Computed values

1. In (101)/HfO2 (001) (tetragonal zirconia structure) interface: r2SCAN+rVV10 (remark: this method failed a lab check: a work of adhesion's change between two substrates) ideal work of separation 0.430 J/m², adhesion work (no more than twice the surface energy of the metal) 0.425 J/m², wetting angle 100 °
2. ZnFe2O4 (110)/SrN6 (011): r2SCAN+rVV10 with HSE06 band edges valence band offset of ZnFe2O4 with respect to SrN6 0.867 eV, conduction band offset of ZnFe2O4 with respect to SrN6 -1.16 eV
3. hexagonal CdS (10-10)/BaZrO3 (100): r2SCAN+rVV10 with HSE06 band edges valence band offset of CdS with respect to BaZrO3 0.629 eV, conduction band offset of CdS with respect to BaZrO3 -1.86 eV
4. ZnSiN2 (010) on trigonal SiO2 (10-10): r2SCAN+rVV10 shortest film–substrate distance 1.66 angstrom
5. a-Sn0.8Si0.2O2–4H-SiC interface: r2SCAN with hybrid band edges (remark: a learned potential made the glass) valence band offset of 4H-SiC with respect to Sn0.8Si0.2O2 2.25 eV
6. Nb5Si3 (101) on Pd (111): r2SCAN+rVV10 ideal work of separation 4.59 J/m², shortest film–substrate distance 2.38 angstrom, contact potential difference (CPD) -1.43 eV
7. ThP (100) on AlF3 (11-20): r2SCAN+rVV10 shortest film–substrate distance 2.39 angstrom, interface dipole -2.25 eV
8. Pd (111)/LaAlO3 (10−10) (rhombohedral perovskite structure) interface: r2SCAN+rVV10 with HSE06 band edges electron Schottky barrier 2.70 eV
9. ZnS0.6875Se0.0625Te0.25/Zn0.5Mg0.5S0.5Se0.5 heterojunction, coherently strained to (001)-oriented Zn0.875Cd0.125S: HSE06 with spin–orbit coupling conduction band offset of Zn0.5Mg0.5S0.5Se0.5 with respect to ZnS0.6875Se0.0625Te0.25 0.0365 eV, valence band offset of ZnS0.6875Se0.0625Te0.25 with respect to Zn0.5Mg0.5S0.5Se0.5 0.948 eV, calculated energy gap of ZnS0.6875Se0.0625Te0.25 2.19 eV, calculated energy gap of Zn0.5Mg0.5S0.5Se0.5 3.17 eV
10. Fm-3m LaH2(111) on Pmc21 AlGaN2(010) [wurtzite (10-10)]: r2SCAN+rVV10 shortest film–substrate distance 1.67 angstrom, interface dipole -1.55 eV
11. BiClTe/WSi2N4 van der Waals heterostructure: r2SCAN+rVV10 with HSE06 band edges conduction band offset of BiClTe with respect to WSi2N4 -1.44 eV
12. Mg2GeO4 (110) on Bi2S3 (100): r2SCAN+rVV10 ideal work of separation 0.816 J/m², shortest film–substrate distance 2.15 angstrom, interface dipole -0.354 eV
13. R-3m KLuS2(10-14) on Fm-3m BaF2(111): r2SCAN+rVV10 with HSE06 band edges valence band offset of KLuS2 with respect to BaF2 4.48 eV, conduction band offset of KLuS2 with respect to BaF2 -1.08 eV
14. Pt (111)/PbS (111), lattice match 4: r2SCAN+rVV10 with HSE06 band edges (remark: this method failed a lab check: a barrier's change between two metals on one substrate) hole Schottky barrier -0.0128 eV
15. Cu2S (100) on GaAs (110): r2SCAN+rVV10 ideal work of separation 0.580 J/m², shortest film–substrate distance 2.41 angstrom, interface dipole 0.450 eV
16. Rh (100) on Cu (100), lattice match 2: r2SCAN+rVV10 ideal work of separation 4.00 J/m², shortest film–substrate distance 2.39 angstrom, contact potential difference (CPD) 0.617 eV
17. Zr2InN (0001) on Rh (111): r2SCAN+rVV10 ideal work of separation 5.91 J/m², shortest film–substrate distance 2.49 angstrom, contact potential difference (CPD) -0.677 eV
18. Ta2C (0001)/CaNb2O6 (010): r2SCAN+rVV10 with HSE06 band edges (remark: this method failed a lab check: a barrier's change between two metals on one substrate) electron Schottky barrier 1.03 eV, hole Schottky barrier 4.25 eV
19. SrS (100) on KMnF3 (100): r2SCAN+rVV10 ideal work of separation 1.37 J/m², shortest film–substrate distance 2.40 angstrom, interface dipole 0.537 eV
20. WS2 (0001) on 4H SiC (0001)A: r2SCAN+rVV10 shortest film–substrate distance 2.40 angstrom
21. F-43m SiGe(110) on Pm-3m LaAlO3(110): r2SCAN+rVV10 ideal work of separation 1.94 J/m², shortest film–substrate distance 1.75 angstrom, interface dipole 2.50 eV
22. GaS/MoS2 van der Waals heterostructure: r2SCAN+rVV10 with HSE06 band edges conduction band offset of GaS with respect to MoS2 0.641 eV
23. WTeS/MoxW1−xTe2 (x = 0.5) van der Waals heterostructure: r2SCAN+rVV10 with HSE06 band edges (remark: this method failed a lab check: barrier for holes) valence band offset of Mo0.5W0.5Te2 with respect to WTeS 1.03 eV
24. hexagonal La (0001) on CuScO2 (10-10): r2SCAN+rVV10 (remark: this method failed a lab check: work of separation) ideal work of separation 1.63 J/m²
25. HfSe2 on WSSe: HSE06 with r2SCAN's spin-orbit shift calculated energy gap of WSSe 1.90 eV, calculated energy gap of HfSe2 1.13 eV
26. Ir2Rh7 (No. 162): r2SCAN r2SCAN-calculated adhesion work of the interface with (0001) sapphire 1.52 J/m², interfacial energy with sapphire(0001) (r2SCAN) 2.63 J/m², Wad/W_coh on α-Al2O3(0001) (r2SCAN) 0.34
27. TiN (100) on PtS2 (0001): r2SCAN+rVV10 shortest film–substrate distance 2.58 angstrom, interface dipole -2.34 eV
28. AlFeNb6 (No. 200): rev-vdW-DF2 formation energy from the elements -0.1 eV per atom
29. CaO2 (001) on Si (111): r2SCAN+rVV10 ideal work of separation 4.82 J/m², shortest film–substrate distance 1.59 angstrom, interface dipole 0.468 eV
30. Fe (111) on Rb2SnCl6 (111): r2SCAN+rVV10 (remark: this method failed a lab check: work of separation) ideal work of separation 1.41 J/m²
31. KMnF3 (100)/BiOI (001): r2SCAN+rVV10 with HSE06 band edges valence band offset of KMnF3 with respect to BiOI 0.765 eV, conduction band offset of KMnF3 with respect to BiOI 3.83 eV
32. PbS (100) on CdSnP2 (100): r2SCAN+rVV10 ideal work of separation 0.324 J/m², shortest film–substrate distance 2.93 angstrom, interface dipole 0.130 eV